DFT results

DFT (LDA) run on Zr4PN3 (space group Pm-3m) finished: formation energy = -1.7 eV/atom